Computed values

the hexagonal close-packed Zn (10$\bar{1}$1) surface (8.3 Å slab) was studied in MS2, where its DOS near E$_{F}$ (about ±0.4 eV) equals 0.274 states/eV per atom.
Within PET-OMat-S (machine-learned potential), the Ag$_{2}$NiSn (100) surface (space group P4/nmm) (4.2 Å slab) is found to have a surface energy per unit area of 0.81 J/m^2.
Within DFT (PBEsol), the MnCoNi$_{2}$B$_{2}$ (110) surface (space group Fmm2) (7.2 Å slab) is found to have an electron work function of 4.59 eV.
A neutral Hf-site vacancy (V$_\text{Hf}$) in cubic Laves phase HfZn$_{2}$ (zinc-rich, 24 atoms/cell) was studied in DFT (r2SCAN) (remark: doubtful: it includes the strain energy of another functional's geometry), where its energy of formation equals 0.90 eV.
Within SevenNet-0+D3(BJ) (machine-learned potential), a Ga-for-W substitution (Ga$_\text{W}$) (next to 3 S and 3 Te) in WMoS$_{3}$Te (space group P3m1) (sublattice concentration 1/6) is found to have a substitution energy E$_{sub}$ of 1.50 eV.
the HfPtGe$_{2}$ (010) surface (space group Pmn2$_{1}$) (11.5 Å slab) was studied in DFT (PBEsol), where its electron work function equals 3.89 eV.
the zinc-blende ScN (110) surface (space group F$\bar{4}$3m) (10.3 Å slab) was studied in DFT (r2SCAN), where its calculated direct band gap equals 2.193 eV. When bulk ScN (rock-salt, Fm-3m) is measured, the smallest direct gap is 2.1 eV.
Within DFT (LDA), NaFeAs (space group P4/nmm) (remark: doubtful: it includes the strain energy of another functional's geometry) is found to have a ΔE$_{f}$ of -0.38 eV atom⁻¹.
MnAs (space group Pnma) was studied in DFT (PBEsol), where its a equals 5.420 Å, its cell length b equals 3.372 Å, its unit-cell parameter c equals 5.968 Å, its volumetric mass density equals 7.907 g/cm3, its mean NN distance equals 2.334 Å and its minimum interatomic distance equals 2.334 Å. As measured, MnAs (phase not stated) has a density of 6.18 g/cm³ (hexagonal).
A P-for-C substitution (P$_\text{C}$) (site 3 of 4) in Zr$_{2}$Ta$_{5}$C$_{7}$ (space group C2/m) (sublattice concentration 1/21) was studied in DFT (PBEsol) (remark: doubtful: it includes the strain energy of another functional's geometry), where its substitution energy E$_{sub}$ equals 1.52 eV.
Within TPSS, Mg2Sc (space group P63/mmc) is found to have a DOS near E$_{F}$ (about ±0.4 eV) of 1.047 states/eV per atom.
Within PET-OMAD-S (machine-learned potential), NbC (space group P6$_{3}$/mmc) is found to have a ΔE$_{f}$ of -0.55 eV atom⁻¹. In experiments on NbC (NaCl-type, Fm-3m), the formation enthalpy is -140 kJ/mol.
Within DFT (LDA), a Sn-for-Al substitution (Sn$_\text{Al}$) in MoAlSi (space group P3$_{2}$12) (sublattice concentration 1/9) (remark: doubtful: it includes the strain energy of another functional's geometry) is found to have a substitution energy E$_{sub}$ of 1.45 eV.
Sc$_{3}$InN$_{4}$ (space group Pm$\bar{3}$m) was studied in PET-OMat-S (machine-learned potential), where its volume equals 11.9 A^3/atom.
Within AM05, Al$_{6}$VGaO$_{12}$ (space group R3) is found to have a largest local spin magnetic moment μ$_{spin}$ of 1.769 μB.
The (0001) face of quartz (SiO$_{2}$) (space group P3$_{1}$21) (5.5 Å slab) was studied in DFT (PBEsol), where its electron affinity χ equals 4.86 eV. Measurements on SiO2 (amorphous) find an electron affinity of 0.9 eV (300 K, approximate).
A Cl-for-S substitution (Cl$_\text{S}$) (next to 2 Ta and 1 W) in TaW$_{2}$MoS$_{8}$ (space group Pmm2) (sublattice concentration 1/16) was studied in r2SCAN+D3(BJ)-ATM, where its DOS near E$_{F}$ (about ±0.4 eV) equals 0.124 states/eV per atom.
the RuPd$_{2}$NiGe$_{2}$ (001) surface (space group P$\bar{4}$m2) (12.8 Å slab) was studied in MACE-MPA-0 (machine-learned potential), where its surface energy per unit area equals 1.13 J/m^2.
A (001) film of CoSi (roughly 9 Å in thickness, outermost Co sites occupied by Ru) was studied in DFT (PBEsol), where its DOS near E$_{F}$ (about ±0.2 eV) equals 0.506 states/eV per atom.
Within DFT (r2SCAN), SnGe$_{3}$Se$_{4}$ (space group Pm$\bar{3}$m) is found to have a ΔE$_{f}$ of -0.17 eV atom⁻¹.
LuAl3O6 (space group R3) was studied in r2SCAN+D4, where its calculated largest gap near E$_{F}$ equals 5.886 eV and its calculated HOMO-LUMO gap equals 5.886 eV.
A (110) film of YSc$_{2}$N$_{3}$ (around 9 Å thick, {100} surface in the parent cubic setting, substitutional Al on the outermost Y sites) was studied in r2SCAN+D3(BJ)-ATM, where its E$_{vac}$ − E$_{VBM}$ equals 4.10 eV.
Within DFT (PBE), a P-for-C substitution (P$_\text{C}$) (site 1 of 2) in Si$_{3}$C$_{2}$Ge (space group P2$_{1}$) (sublattice concentration 1/8) is found to have a DOS near E$_{F}$ (about ±0.4 eV) of 0.184 states/eV per atom.
the Ta$_{2}$O$_{5}$ (010) surface (space group Pmmn) (6.5 Å slab) was studied in HSE06@PBE, where its calculated E$_{g}$ equals 3.79 eV. In the lab, bulk Ta2O5 (phase not stated) shows a band gap of 4.2 eV (300 K).
CaSn$_{3}$Se$_{2}$S$_{2}$ (space group P4/mmm) was studied in DFT (PBEsol), where its bulk modulus B$_{0}$ equals 58 GPa.
the CoZn (11$\bar{2}$0) surface (space group P$\bar{6}$m2) (7.7 Å slab) was studied in DFT (PBEsol), where its surface energy per unit area equals 1.75 J/m^2.
Within DFT (PBEsol), a neutral Si-site vacancy (V$_\text{Si}$) (site 1 of 3) in MoSi$_{3}$C$_{4}$ (space group P3m1) (32-atom supercell) is found to have an average outward breathing displacement of the defect's nearest neighbours of 0.196 Å and a displacement d$_{max}$ of the most displaced host atom of 0.245 Å.
Within DFT (PBE), the Pd$_{2}$Ga (010) surface (space group Pnma) (8.2 Å slab) is found to have a mean NN distance of 2.550 Å, a distance between the top and bottom atomic planes of the slab of 6.217 Å and a minimum interatomic distance of 2.516 Å.
A Se-for-P substitution (Se$_\text{P}$) (site 2 of 3) in Al$_{3}$P$_{2}$As (space group C222) (with 25% selenium) was studied in DFT (PBE), where its calculated largest gap near E$_{F}$ equals 1.231 eV and its calculated HOMO-LUMO gap equals 0.000 eV.
Within DFT (PBE), a (001) film of HfGe2 (about 9 Å thick, with Zr for the outermost Hf) is found to have a DOS near E$_{F}$ (about ±0.2 eV) of 0.324 states/eV per atom.
Within r2SCAN+rVV10, a sheet of Pt$_{2}$SSe$_{3}$ (space group Cm) (2 monolayers) is found to have a calculated direct band gap of 1.175 eV.
TlBiSSe (space group C2/m) was studied in SevenNet-l3i5 (machine-learned potential), where its ΔE$_{f}$ equals -0.44 eV atom⁻¹.